First-principles data

crystal, symmetry, functional, result
Zr3Pd4P4, Pm, r²SCAN, average Bader charge of Zr 1.74 e; average Bader charge of Pd -0.38 e; average Bader charge of P -0.93 e
BaSrGa4O8, Imm2, r²SCAN, stiffness matrix element C44 41.7 GPa; stiffness matrix element C55 36.6 GPa; stiffness matrix element C66 42.7 GPa